Computed values

r²SCAN+D4 gives Nb$_{3}$S$_{2}$ (No. 139) a bulk modulus of 76 GPa.

r²SCAN+D4 predicts that BiCu$_{2}$SbSe$_{4}$ (No. 31) has a bulk modulus of 49 GPa.

r²SCAN+rVV10 predicts that HfNb3Se2 (Cm) has a bulk modulus of 95 GPa.

r²SCAN gives Mn$_{5}$Co$_{3}$B$_{32}$ (No. 10) a bulk modulus of 274 GPa.